DFT results

1. amorphous In-Ga-Zn oxide (In:Ga:Zn = 10:1:1), In atom (bonded to 6 O; to 7 O without the defect; 2.39 Å from the defect) at an O vacancy (charge +2; the missing O was bonded to 2 In and 1 Ga; nearest metals Ga at 2.1 Å, In at 2.4 Å, In at 2.4 Å, Zn at 2.9 Å and In at 3.5 Å): r2SCAN (remark: not checked against measurements; a learned potential made the glass; without the cell's charged background, about 0.2 eV higher per unit of positive charge; with the core hole its sign may differ) initial-state In 1s binding-energy shift (relative to its element's mean in the defect-free film) -0.46 eV, initial-state In 1s binding-energy shift (relative to the same atom without the defect) -0.29 eV
2. amorphous In-Zn-O with In:Zn = 2:1, In atom (bonded to 6 O; 3.89 Å from the defect) at an O vacancy holding one H (charge -1; as H on metal; the missing O was bonded to 2 In and 2 Zn; nearest metals Zn at 1.8 Å, In at 1.8 Å, Zn at 2.3 Å, In at 2.3 Å and Zn at 3.3 Å): r2SCAN (remark: not checked against measurements; a learned potential made the glass; the structure isn't a minimum in HSE06; it may ionize in a larger cell; metals trap two of the electrons, and in HSE06 such forms are almost never as stable as charge +1; without the cell's charged background, about 0.2 eV higher per unit of positive charge; with the core hole its sign may differ) initial-state In 1s binding-energy shift (relative to its element's mean in the defect-free film) -0.10 eV, initial-state In 1s binding-energy shift (relative to the same atom without the defect) 0.03 eV
3. amorphous In-Ga-Zn-O (In:Ga:Zn = 1:4:1), In atom (bonded to 5 O and 1 H; to 6 O without the defect; 2.15 Å from the defect) at an O vacancy holding two H (charge 0; as two H on metals; the missing O was bonded to 3 Ga; nearest metals Ga at 2.1 Å, Ga at 2.3 Å, Ga at 2.9 Å, Zn at 3.0 Å and Ga at 3.2 Å): r2SCAN (remark: not checked against measurements; a learned potential made the glass; includes a lasting rearrangement of the glass; with the core hole its sign may differ) initial-state In 1s binding-energy shift (relative to its element's mean in the defect-free film) 0.07 eV, initial-state In 1s binding-energy shift (relative to the same atom without the defect) 0.28 eV
4. InGaZnO4 quenched into the amorphous state at 3 K ps⁻¹, In atom (bonded to 6 O; 2.77 Å from the defect) at interstitial H (charge +1; as a hydroxyl; nearest metals Ga at 2.3 Å, Ga at 2.6 Å, In at 2.8 Å, Zn at 2.9 Å and In at 3.0 Å): r2SCAN (remark: not checked against measurements; a learned potential made the glass; includes a lasting rearrangement of the glass; without the cell's charged background, about 0.2 eV higher per unit of positive charge; with the core hole its sign may differ) initial-state In 1s binding-energy shift (relative to its element's mean in the defect-free film) 0.04 eV, initial-state In 1s binding-energy shift (relative to the same atom without the defect) 0.29 eV
5. amorphous In-Zn-O with In:Zn = 1:1, In atom (bonded to 6 O; 2.90 Å from the defect) at interstitial H (charge +1; as a hydroxyl; nearest metals Zn at 2.2 Å, In at 2.6 Å, In at 2.7 Å, In at 2.7 Å and In at 2.9 Å): r2SCAN (remark: not checked against measurements; a learned potential made the glass; without the cell's charged background, about 0.2 eV higher per unit of positive charge; with the core hole its sign may differ) initial-state In 1s binding-energy shift (relative to its element's mean in the defect-free film) 0.52 eV, initial-state In 1s binding-energy shift (relative to the same atom without the defect) 0.02 eV
6. amorphous In-Ga-Zn oxide (In:Ga:Zn = 3:1:1), In atom (bonded to 5 O; 3.70 Å from the defect) at interstitial H (charge -1; as a hydroxyl; nearest metals Ga at 2.5 Å, In at 2.6 Å, In at 2.7 Å, Zn at 2.8 Å and In at 2.8 Å): r2SCAN (remark: not checked against measurements; a learned potential made the glass; it may ionize in a larger cell; metals trap two of the electrons, and in HSE06 such forms are almost never as stable as charge +1; without the cell's charged background, about 0.2 eV higher per unit of positive charge; with the core hole its sign may differ) initial-state In 1s binding-energy shift (relative to its element's mean in the defect-free film) -0.12 eV, initial-state In 1s binding-energy shift (relative to the same atom without the defect) -0.09 eV
7. amorphous In-Ga-Zn-O (In:Ga:Zn = 4:2:3), In atom (bonded to 6 O; 3.86 Å from the defect) at an O vacancy holding one H (charge -1; as H on metal; the missing O was bonded to 1 In, 1 Ga and 1 Zn; nearest metals Ga at 1.8 Å, Zn at 2.5 Å, In at 2.6 Å, Zn at 3.0 Å and In at 3.5 Å): r2SCAN (remark: not checked against measurements; a learned potential made the glass; it may ionize in a larger cell; metals trap two of the electrons, and in HSE06 such forms are almost never as stable as charge +1; without the cell's charged background, about 0.2 eV higher per unit of positive charge; with the core hole its sign may differ) initial-state In 1s binding-energy shift (relative to its element's mean in the defect-free film) -0.20 eV, initial-state In 1s binding-energy shift (relative to the same atom without the defect) 0.03 eV
8. amorphous In-Ga-O with In:Ga = 3:1, In atom (bonded to 5 O and 1 H; to 5 O without the defect; 2.01 Å from the defect) at interstitial H (charge -1; as H on metal; nearest metals In at 1.7 Å, In at 2.0 Å, In at 3.0 Å, In at 3.3 Å and In at 3.4 Å): r2SCAN (remark: not checked against measurements; a learned potential made the glass; usually not the lowest form at this charge; without the cell's charged background, about 0.2 eV higher per unit of positive charge; with the core hole its sign may differ) initial-state In 1s binding-energy shift (relative to its element's mean in the defect-free film) 0.27 eV, initial-state In 1s binding-energy shift (relative to the same atom without the defect) -0.09 eV
9. amorphous In-Ga-O with In:Ga = 2:1, In atom (bonded to 5 O; 3.55 Å from the defect) at an O vacancy holding one H (charge +1; as H on metal; the missing O was bonded to 2 In and 1 Ga; nearest metals In at 1.9 Å, Ga at 2.0 Å, In at 2.5 Å, In at 3.4 Å and In at 3.4 Å): r2SCAN (remark: not checked against measurements; a learned potential made the glass; without the cell's charged background, about 0.2 eV higher per unit of positive charge; with the core hole its sign may differ) initial-state In 1s binding-energy shift (relative to its element's mean in the defect-free film) 0.38 eV, initial-state In 1s binding-energy shift (relative to the same atom without the defect) 0.04 eV
10. amorphous In-Ga-Zn-O (In:Ga:Zn = 4:1:1), In atom (bonded to 6 O; 3.91 Å from the defect) at interstitial H (charge -1; as a hydroxyl; nearest metals Ga at 2.5 Å, Ga at 2.5 Å, In at 2.6 Å, In at 2.7 Å and In at 2.8 Å): r2SCAN (remark: not checked against measurements; a learned potential made the glass; the structure isn't a minimum in HSE06; metals trap two of the electrons, and in HSE06 such forms are almost never as stable as charge +1; without the cell's charged background, about 0.2 eV higher per unit of positive charge; with the core hole its sign may differ) initial-state In 1s binding-energy shift (relative to its element's mean in the defect-free film) -0.02 eV, initial-state In 1s binding-energy shift (relative to the same atom without the defect) 0.13 eV